Calculated properties

Calculations on the reaction CCHCHCC* → CCHCHC* + C* on Ru(10-11) with r²SCAN+rVV10//rev-vdW-DF2 (remark: the same calculation in rev-vdW-DF2 missed its lab check) yield an ETS − EIS, with the adsorbed reactant as initial state of 0.71 eV. Calculations on the reaction Mo(CH2CHCH2)Cp(CO)2* → Mo(cyclo[CCHCHCHCH])(CH2CHCH2)(CO)2* + H* on Mo(110) precovered with 11.4 H per nm² (simulation cell of 1.75 nm² in the surface plane) with optB88-vdW//rev-vdW-DF2 (remark: the same calculation in rev-vdW-DF2 missed its lab check on clean surfaces' barriers; an adsorbed state may be short-lived) yield an ETS − EIS, with the adsorbed reactant as initial state of 1.84 eV.